DFT results

RbSb2Se4 (space group P-1, triclinic) / r²SCAN+rVV10 / energy of formation -0.6 eV per atom
Rb3Ag2CrCl9 (rubidium silver chromium chloride) (space group P-3m1, trigonal) / r²SCAN+U+rVV10 / energy of formation -1.5 eV per atom
AlH7B2P2O13 (space group C2/c, monoclinic) / r²SCAN / energy of formation -2.0 eV per atom
L11 PdAg (space group R-3m, rhombohedral) / r²SCAN / energy of formation -0.1 eV per atom
RbSr2SbCl8 (space group P2/m, monoclinic) / r²SCAN+rVV10 / energy of formation -2.1 eV per atom
K2ZnH4 (space group Pnma) / r²SCAN / energy of formation -0.3 eV per atom
Ca3Ir6P5 (calcium iridium phosphide) (space group Pmmn, orthorhombic) / r²SCAN / energy of formation -0.9 eV per atom
ordered Ga0.2Al0.8 (space group R-3m, rhombohedral) / r²SCAN / energy of formation 0.0 eV per atom
LaRhPdSbAs (space group P4/nmm, tetragonal) / r²SCAN / energy of formation -1.1 eV per atom
C32H30N4O4 (space group P-1, triclinic) / r²SCAN+rVV10 / energy of formation -0.1 eV per atom
Ca2CrF6 (calcium chromium fluoride) (space group P42/mnm, tetragonal) / r²SCAN+U / energy of formation -3.7 eV per atom
KTl3Zn2F8 (potassium thallium zinc fluoride) (space group P-3m1, trigonal) / r²SCAN / energy of formation -2.3 eV per atom